First-principles data

* InGa2As3 in Cmc21: GGA-PBEsol (remark: doubtful: the gap is so narrow that the bands may be crossed or inverted) calculated smallest direct gap 0.141 eV
* Ga8PAs6Sb in Pmm2, -1% equibiaxial strain in (001): HSE06@PBE calculated smallest direct gap 1.125 eV